First-principles data

1. wurtzite GaN with Lu on 33.3% of the cation sites, (0001) film at +3% biaxial strain, one quasi-random Ga32Lu16N48 cell: DFT-PBEsol (remark: not checked against measurements) longitudinal sound speed along c at open circuit 5.44 km/s
2. reaction SbOF(g) → SbO(g) + F(g): ωB97M-V//ωB97X-D3(BJ) (remark: not checked against measurements) bond dissociation energy at 0 K 4.66 eV
3. a-ZrO$_2$, one He atom: r2SCAN on r2SCAN+rVV10 geometries (remark: not checked against measurements; a learned potential made the glass) solution energy at the lowest site (from the free gas, negative if bound, median over 5 cells) 0.24 eV
4. subsurface interstitial B under the Al-terminated θ-CuAl2(001) surface, 1.4 B atoms/nm², most stable site 2.15 to 4.3 Å deep: RPBE on rescaled rev-vdW-DF2 geometries (remark: the same calculation in rev-vdW-DF2 missed its lab check on pure metals) absorption energy (B taken from gaseous BH3 minus 3/2 H2, negative if exothermic) 0.30 eV, energy relative to B on the surface 0.26 eV
5. rutile TiO$_2$ codoped with 1 Al_Ti and 1 Ta_Ti per 8 f.u., lowest-energy configuration found, (101) film epitaxially strained to SnO$_2$, space group P1, ideal rutile axes, single domain at 0 K and constant strain: r2SCAN+rVV10 with PBEsol's Born charges and ε∞ (remark: this method missed its lab check; for one orientation of the dopants; the cell is polar, so this may be a frozen ferroelectric's response; r2SCAN+rVV10 missed a lab check of how strain shifts anatase's soft mode; undoped rutile TiO2 comes out much too soft) polarization induced by 1 MV/cm (normal to the film, in the softer sense) 10.03 μC/cm², energy density stored at 1 MV/cm (normal to the film, in the softer sense) 4.34 J/cm³
6. anatase TiO2 with 2 W for Ti and 1 Ti vacancy in 8 formula units, lowest arrangement found, stress-free, space group P2, the ideal anatase cell's axes a ≤ b: PBEsol on r2SCAN+rVV10 geometries (remark: not checked against measurements) mean Born effective charge of O along a -2.84 e, mean Born effective charge of O along b -2.84 e, mean Born effective charge of O along c -2.48 e
7. gaseous SbFBr2⁻, doublet, anion of: dibromofluoroantimony: ωB97X-D3(BJ) zero-point energy 0.074 eV
8. bond cleavage in Ta(NH$_3$)F$_3$* yielding Ta(NH$_3$)F$_2$* + F* on ε-TaN(10$\bar{1}$1) terminated by N atoms: RPBE//rev-vdW-DF2 (remark: the barrier may be too low, as DFT didn't follow the whole path) activation barrier from the adsorbed reactant 0.02 eV
9. 1,4-di-tert-butyl-1,4-diazabutadiene adsorbed on bare Cu(111), molecularly adsorbed at 0.67 per nm²: r2SCAN+rVV10 (remark: this method missed its lab check) adsorption energy (negative if bound) -1.69 eV
10. transition state of the gas-phase ligand exchange Rh(CH2CHCHCH2)Cp + AlCl3 → Rh(CH2CHCHCH2)Cl + AlCpCl2, singlet channel, step 1 out of 2: ωB97X-D3(BJ) Rh-C distance (bond that the reaction breaks) 2.20 Å, Rh-C Mayer bond order (bond that the reaction breaks) 1.20, Al-Cl distance (bond that the reaction breaks) 2.15 Å, Al-Cl Mayer bond order (bond that the reaction breaks) 0.94, Rh-Cl distance (bond that the reaction forms) 2.89 Å, Rh-Cl Mayer bond order (bond that the reaction forms) 0.21
11. gas-phase dissociative ionization e⁻ + iPr-amd → CH3CNCH(CH3)2⁺ + NiPr + 2 e⁻, parent molecule: the neutral radical of the N,N'-diisopropylacetamidinato ligand: B2GP-PLYP-D3(BJ)//ωB97X-D3(BJ) (remark: not checked against measurements) thermochemical threshold energy at 0 K 8.64 eV
12. wurtzite ZnO [P63mc], interstitial H, charge +1, C3v symmetry, local vibrational mode: the 2nd highest of 3, a bend or wag of H across its bond to O, 2-fold degenerate: RPBE at r2SCAN's lattice harmonic wavenumber 602 cm-1
13. AlMeCl2 adsorbed on bare NiSi(010), in the setting Pnma, whose b is the shortest axis, coverage 0.89 per nm², intact: rev-vdW-DF2 (remark: not checked against measurements; may include a relaxation of the slab itself; the thin slab distorts; counts from the monomer, though the vapour can be largely dimers; the surface is metastable, as it has a lower form; at best metastable, as a reacted form is lower in r2SCAN+rVV10) adsorption energy (negative if bound) -1.83 eV
14. ordered Hf$_{0.5}$Zr$_{0.5}$O$_2$ [Pc], copper substituting for hafnium, polar orthorhombic phase, Hf and Zr in alternate (001) planes, charge +2, spin 3/2, about C1 symmetry, nucleus: O with 1 Zr at 2.22 Å, 1 Hf at 2.25 Å and 1 O at 2.50 Å, with the most spin: r2SCAN on HSE06 geometries (remark: a lower, rearranged state exists; in a test radical the isotropic part was over 25% off the all-electron value) isotropic ¹⁷O hyperfine coupling a -35.2 MHz, axial ¹⁷O hyperfine coupling b (A∥ = a + 2b) -41.3 MHz
15. gaseous BH2Br, 10 Pa in 100 Pa of N2: unimolecular rate theory on ωB97M(2)//PBE0-D3(BJ) (remark: the same calculation in ωB97M-V missed its lab check on main-group rates) log10 of the total one-step unimolecular decomposition rate in s⁻¹ (100 °C) -42.5, log10 of the total one-step unimolecular decomposition rate in s⁻¹ (200 °C) -31.1, log10 of the total one-step unimolecular decomposition rate in s⁻¹ (300 °C) -23.7, log10 of the total one-step unimolecular decomposition rate in s⁻¹ (400 °C) -18.5
16. reaction [ScI3]2(g) → 2 ScI3(s): optB88-vdW//rev-vdW-DF2 (remark: this method missed its lab check, putting depositions too far uphill) electronic reaction energy -3.09 eV, reaction free energy with each gas at 1 bar (200 °C) -1.95 eV, reaction free energy with each gas at 1 bar (300 °C) -1.73 eV, reaction free energy with each gas at 1 bar (400 °C) -1.51 eV